DFT results

r²SCAN+rVV10 run on SrSeS2 (P-421m) finished: volume = 22.9 Å³ per atom
PBEsol+DMFT at 600 K with a fixed double counting run on LiV3Rh4Sb3Te (P-43m, cubic), double counting: fixed, bands: pbesol, kelvin: 600 finished: magnetic ions' share of the states at the poorer edge of the gap by DMFT, taken as 0 if there is no gap or a wide band sets it = 0.00 %
DFT (r2SCAN) run on Ti3Si (P42/n, tetragonal) finished: largest atomic moment = 0.60 μB, magnetisation = 0.00 T, size of the spin polarisation at Fermi level = 0.00 %, lead of parallel spins over the best other order = -19 meV per magnetic atom
r²SCAN+rVV10 run on AgRuO(PO4) (P212121, orthorhombic) finished: formation energy = -1.55 eV per atom
DFT-PBEsol run on Fe2Ti4N3 (P4/mmm, tetragonal) finished: density = 6.27 g/cm³, energy above competing phases = 19 meV/atom, states at Fermi level = 0.24 per eV per atom
DFT (r2SCAN) run on LiCa2Mn2P3 (Cmcm, orthorhombic) finished: largest atomic moment = 3.74 μB, magnetisation = 0.00 T, lead of parallel spins over the best other order = -375.4 meV per magnetic atom
r²SCAN+rVV10 run on Si3BC3S (P-3m1), (0001) surface finished: surface energy = 0.16 J/m²
DFT (r2SCAN) run on CmCo2 (I41/amd, tetragonal) finished: shear modulus = 32 GPa, Young's modulus = 88 GPa
DFT (r2SCAN) run on LuYCo2C2 (P42/mcm, tetragonal) finished: net magnetic moment = 0.00 μB per atom
r²SCAN+rVV10 run on SmAlSF4 (P-1, triclinic) finished: formation energy = -3.57 eV per atom
r²SCAN+U run on Y2Ni2O5 (P21/c, monoclinic) finished: formation energy = -2.59 eV per atom
r²SCAN+rVV10 run on Sc2GeSe5 (Pmm2) finished: volume = 24.4 Å³ per atom